* SiGe (F-43m) with V on 3.12% of the Si sites (7.3×10²⁰ cm⁻³), ordered alloy, periodic array of neutral dopants, at the undoped r2SCAN lattice, no spin-orbit coupling: HSE06 on r²SCAN geometries (remark: not checked against measurements; unreliable, as the coarse k-mesh may polarize the carriers falsely) net magnetisation per impurity atom 3 Bohr magnetons, V local moment 2.29 Bohr magnetons, moment carried by the atoms neighbouring vanadium -0.08 Bohr magnetons
* Zn2SnO4 (P4122) with Ce on 12.5% of the Zn sites (3.1×10²¹ cm⁻³), periodic array of neutral dopants, site beside 4 O, at the undoped r2SCAN lattice, no spin-orbit coupling: LAK on r²SCAN geometries (remark: not checked against measurements) net magnetisation per impurity atom 1.04 Bohr magnetons, Ce local moment 1.01 Bohr magnetons, moment carried by the atoms neighbouring cerium -0.03 Bohr magnetons
* bulk AlP (F-43m) in which 3.12% of the phosphorus sites are occupied by silicon (impurity density 7.6×10²⁰ cm⁻³), periodic dopant array, charge state q = 0, cell fixed to the undoped r2SCAN lattice, local symmetry -43m, no SOC: HSE06 on r²SCAN geometries (remark: not checked against measurements; another form is close in energy, and other methods may prefer it; unreliable, as the coarse k-mesh may polarize the carriers falsely; its carriers are neither clearly free nor bound) net magnetisation per impurity atom 1 Bohr magnetons, Si local moment 0.14 Bohr magnetons, moment carried by the atoms neighbouring silicon 0.07 Bohr magnetons
* chlorine-doped 2H-MoSe2 (P63/mmc) at a doping concentration of 2.0×10²¹ cm⁻³ (6.25% of Se sites), 3D bulk layered phase, charge-neutral ordered dopants, undoped r2SCAN+rVV10 cell, 3m dopant site, no spin-orbit: LAK on r²SCAN+rVV10 geometries (remark: not checked against measurements; another form is close in energy, and other methods may prefer it; its carriers are neither clearly free nor bound) net magnetisation per impurity atom 0.99 Bohr magnetons, Cl local moment 0.04 Bohr magnetons, moment carried by the atoms neighbouring chlorine 1.29 Bohr magnetons